First-principles data

r²SCAN+rVV10 on rescaled r²SCAN geometries run on TiAlN2 [I41/amd], P trapped at a vacancy of Al, P next to 3 N, one Ti atom moved from its own site to a site of Al, including the vacancy's formation, P taken from P2 gas, removed Al referred to the pure element (remark: not checked against measurements) finished: heat of solution without zero-point correction = 3.86 eV, heat of solution with the ZPE correction calculated in r2SCAN = 3.91 eV
optB86b-vdW on r²SCAN geometries run on B2Ta [P6/mmm, #191], Cd(B) (remark: not checked against measurements) finished: dissolution energy of Cd with elemental bulk Cd and B as reference states = 6.61 eV
DFT (r2SCAN) run on CoSi2 [Fm-3m], Ca on Si's site, rich limits set by the pure elements or spontaneous vacancies, ignoring other compounds (remark: not checked against measurements) finished: dissolution energy of Ca from bulk Ca (Co-rich) = 2.53 eV, dissolution energy of Ca from bulk Ca (Si-rich) = 3.15 eV
optB86b-vdW on r²SCAN geometries run on Mo3Si [Pm-3n], Rh on Mo's site (remark: not checked against measurements) finished: dissolution energy of Rh with elemental bulk Rh and Mo as reference states = 0.68 eV
optB86b-vdW on r²SCAN geometries run on CNb [Fm-3m, #225], Cd(i) (remark: not checked against measurements; it pushes an atom of C off its site) finished: solution energy of Cd relative to bulk Cd = 9.93 eV
RPBE on r²SCAN geometries run on NNb [P-6m2, #187], Be(N) (remark: not checked against measurements) finished: solution energy of Be relative to bulk Be and N2 = 5.12 eV
optB86b-vdW on r²SCAN geometries run on MoC [P-6m2], In on C's site (remark: not checked against measurements) finished: dissolution energy of In with bulk In and diamond as reference states = 9.13 eV
PBEsol on r²SCAN geometries run on an extra Ti atom in amorphous Ni60Nb40, relaxed from the largest voids, mean over sites (remark: not checked against measurements; a learned potential made the glass) finished: solution energy referenced to bulk Ti = 0.06 eV, transition-state solution energy for the easiest hop, relative to bulk titanium = 1.35 eV
RPBE on r²SCAN geometries run on interstitial Pt in amorphous W36Si14N50, relaxation started from the biggest holes in the network, averaged over sites (remark: not checked against measurements; a learned potential made the glass; the glass settled further at some sites) finished: solution energy referenced to bulk Pt = 0.71 eV
RPBE on r²SCAN geometries run on CTa [Fm-3m, #225], Rh(C), Δμ_i ≤ 0 and vacancy E_f ≥ 0 as the only bounds on the rich limits, no limits from other compounds (remark: not checked against measurements) finished: dissolution energy of Rh from bulk Rh (Ta-rich) = 3.57 eV, dissolution energy of Rh from bulk Rh (C-rich) = 3.99 eV
DFT (r2SCAN) run on CW2 [P-31m, #162], Cr(W) (remark: not checked against measurements) finished: dissolution energy of Cr with elemental bulk Cr and W as reference states = -0.06 eV
DFT (r2SCAN) run on an extra Ga atom in amorphous Ta40W35Si25, relaxed from the largest voids, mean over sites (remark: not checked against measurements; a learned potential made the glass; an estimate, as the glass settled further at some sites; the glass settled further at some sites) finished: solution energy referenced to bulk Ga = 0.67 eV
rev-vdW-DF2 on r²SCAN+rVV10 geometries run on amorphous TiSi2O6, one Xe atom, at one cell's lowest site, centred 3.15 Å from the nearest atom of the undisturbed glass, closest contact Xe to O 3.36 Å (remark: not checked against measurements; a learned potential made the glass; bonds of the glass change) finished: insertion energy (from the gas phase, negative when bound) = -0.14 eV
HSE06 on r²SCAN geometries run on one extra W atom in organosilicate glass (SiCOH) with a 1:1 methyl:Si ratio, charge state 0, ground-state site in each structural model, averaged over models (remark: not checked against measurements; the glass is a bond-switching model) finished: formation energy with μ_W set to the energy of an isolated W atom = -2.53 eV
r²SCAN on r²SCAN+rVV10 geometries run on amorphous As2Se3, one He atom, at one cell's lowest site, centred 3.27 Å from the nearest atom of the undisturbed glass, closest contact He to Se 3.38 Å (remark: not checked against measurements; a learned potential made the glass) finished: insertion energy (from the gas phase, negative when bound) = 0.03 eV
PBEsol on r²SCAN geometries run on V2AlC [P63/mmc], Y on V's site (remark: not checked against measurements) finished: dissolution energy of Y with elemental bulk Y and V as reference states = 2.35 eV
optB86b-vdW on r²SCAN geometries run on SiTi [Pnma, #62], Sc(Si) (remark: not checked against measurements) finished: dissolution energy of Sc with elemental bulk Sc and Si as reference states = 3.31 eV
RPBE on r²SCAN geometries run on TiB2 [P6/mmm], Ga on Ti's site, rich limits set by the pure elements or spontaneous vacancies, ignoring other compounds (remark: not checked against measurements; may not be converged with the cell's size) finished: dissolution energy of Ga from bulk Ga (Ti-rich) = 5.33 eV, dissolution energy of Ga from bulk Ga (B-rich) = 2.23 eV
DFT (r2SCAN) run on MoP [P-6m2, #187], Ti(Mo) (remark: not checked against measurements) finished: dissolution energy of Ti with elemental bulk Ti and Mo as reference states = -0.95 eV
DFT (r2SCAN) run on AlRu [Pm-3m, #221], I(i), energetically most favorable site, I from gaseous I2 dislodges Al and takes its place, 8 Ru and 5 Al around I, host Al moved off regular sites (remark: not checked against measurements; the lowest interstitial has a host atom off its site, which may take a high barrier to reach; the small cell strains the interstitial, raising its energy) finished: heat of solution without zero-point correction = 8.34 eV, ZPE-corrected solution energy = 8.37 eV
DFT (r2SCAN) run on an extra Y atom in hydrogenated amorphous silicon, with 10% H, charge +2, Fermi level at mid-gap, mean over cells' lowest sites (remark: not checked against measurements; a learned potential made the glass; charge or spin leaves the guest in some cells; the glass settled further in some cells) finished: solution energy referenced to bulk Y = -1.00 eV, formation energy with μ_Y set to the energy of an isolated Y atom = -5.11 eV
r²SCAN+rVV10 on rescaled r²SCAN geometries run on Ta5N6 [P63/mcm], O trapped at a vacancy of N, O next to 5 Ta and 1 N, including the vacancy's formation, O taken from O2 gas, removed N referred to the pure element (remark: not checked against measurements; the real crystal is probably full of vacancies, unlike this ideal one) finished: heat of solution without zero-point correction = -1.23 eV, heat of solution with the ZPE correction calculated in r2SCAN = -1.20 eV
DFT (r2SCAN) run on an extra Rh atom in amorphous HfAl2O5, charge +2, Fermi level at mid-gap, mean over cells' lowest sites (remark: not checked against measurements; a learned potential made the glass; the glass settled further in some cells) finished: solution energy referenced to bulk Rh = 2.95 eV, formation energy with μ_Rh set to the energy of an isolated Rh atom = -2.46 eV
DFT (r2SCAN) run on W [Pm-3n, #223], Be(W), energetically preferred site among the inequivalent ones (remark: not checked against measurements) finished: solution energy of Be relative to bulk Be = 1.03 eV